According to r2SCAN meta-GGA, the (100) surface of Ag3AsSe4 (space group Pmn21) (4.0 Å film) has a calculated bandgap energy of 0.75 eV.
According to DFT (PBEsol), Ag2TeS2Se (space group Cmc2_1, no. 36) has a wavenumber of the lowest-lying optical phonon at the Brillouin zone centre (negative if imaginary) of 30.33 cm⁻¹.
According to MACE-MPA-0 (machine-learned potential), the (010) surface of YNiAl3 (space group Pnma, no. 62) (8.0 Å film) has a surface energy of 1.36 J/m².
At the PET-OMAD-S (machine-learned potential) level, aluminum on the silicon site in TcSi (space group P2_13, no. 198) (1 in 16) shows a substitution energy of 0.67 eV.
According to BEEF-vdW, Pt2CuIn4 (space group R-3m) has a N(E) within ~0.2 eV of E_F of 0.438 states/eV per atom.
According to r2SCAN+rVV10, a neutral vacancy on the germanium sublattice in Ta2Mn3Ge (space group R-3m, no. 166) (24-atom cell, from the pure elements) has a formation energy of 3.88 eV.
At the r2SCAN meta-GGA level, neutral antimony on the phosphorus site (site 1 of 4) in Ga6P4AsSb (space group Pm, no. 6) (24-atom cell) shows a mean radial displacement of the defect's first coordination shell (positive outward) of 0.158 Å and a greatest distance moved by any host atom of 0.175 Å.
At the r2SCAN meta-GGA level, silicon on the germanium site in ZnGeAs2 (space group P-4m2, no. 115) (1 in 8) shows a N(E) within ~0.4 eV of E_F of 0.051 states/eV per atom.
At the BEEF-vdW level, Mg5Pt20Zn14Sn (space group I4/m, no. 87) (remark: doubtful) shows a N(E) within ~0.4 eV of E_F of 0.236 states/eV per atom.
According to HSE06 hybrid DFT, the (10-10) surface of Hf2Co3Al (space group P6_3/mmc, no. 194) (8.7 Å film) (remark: doubtful: it includes the strain energy of another functional's geometry) has a surface energy of 1.48 J/m².
According to DFT (PBEsol), Pd substituting for Co (12-fold site) in GdCo9Si2 (space group I41/amd) (1 in 18) has a N(E) within ~0.4 eV of E_F of 1.189 states/eV per atom, a spin polarisation of the electronic states near the Fermi level of -35.39 %, a net spin magnetization integrated over the cell of 30.53 Bohr magnetons and a maximum local spin moment of 6.854 Bohr magnetons.
At the HSE12 level, a neutral vacancy on the selenium sublattice (site 4 of 5) in a sheet of Zr4SnSe10 (30-atom cell) shows a calculated widest band gap in the vicinity of the Fermi level of 1.468 eV and a calculated E_gap (HOMO-LUMO) of 1.468 eV.